DFT results

compound; system; theory; remark; sum of the two in-plane components of the infrared intensity per cell [km/mol]
α-cristobalite SiO2(101) with 4.9 single silanols per nm²; band of the torsion of OH bonded to Si (one mode per cell) at the reacting site after the step Ge-O-H* + Hf(NMe2)4 → Ge-O-Hf(NMe2)3* + HNMe2 (earlier: GeCl4 binds at O-H and loses Cl as HCl, then H2O replaces the grafted group's Cl with OH, releasing HCl (three times)), 1.6 nm² cell; PBEsol; "not checked against measurements; the product may have lower forms; rough, from few k-points"; 18